First-principles data

Formula; Space group; Functional; Remark; ΔEf [eV/atom]
Ca2SO; Pmma; DFT (r2SCAN); -; -2.53
Ni4In3Sn3Sb2; R3m, No. 160; hybrid DFT (HSE06); -; -0.21
MgPb2Sn2Te5; R3m, No. 160; DFT-PBEsol; -; -0.42
Hf4Ta4TeSe3; I4mm, No. 107; DFT (LDA); -; -0.72
Nb2GeAs3; P-4m2, No. 115; r²SCAN+rVV10; -; -0.49
SnSi7C2Ge6; R3m, No. 160; rev-vdW-DF2; doubtful: it includes the strain energy of another functional's geometry; 0.26
Ag2CdSnSTe3; Cc, No. 9; DFT (LDA); doubtful: it includes the strain energy of another functional's geometry; -0.16
ScTiAg4; P4/mmm, No. 123; SOGGA; -; -0.15
MgVCo4Ga2; P4/mmm, No. 123; MS0; doubtful: it includes the strain energy of another functional's geometry; -0.36
Ba2SrRuO6; Fm-3m, No. 225; DFT (r2SCAN); -; -2.38
W2TiSiC4; P3m1, No. 156; hybrid DFT (HSE06); -; 0.23
RbAuH2S2; Pm; DFT (r2SCAN); -; -0.43